ZrNiCu2 (Pnma) by DFT-r2SCAN => cell volume per atom 14 Å³ per atom
Ge3C3Sb2 (P3) by r²SCAN+rVV10 => crystallographic density Dx 5.10 g/cc, formation energy with respect to competing phases 35 meV per atom, cohesive energy per atom 5.08 eV per atom, N(EF) 0.06 per eV per atom
LiMgGaAlPbBi (P4/mmm) by DFT-r2SCAN => calculated bandgap 0.0 eV
MnHoPS (P-1, no. 2) by r²SCAN+rVV10 => crystallographic density Dx 5.85 g/cc, formation energy with respect to competing phases 76 meV per atom, N(EF) 0.12 per eV per atom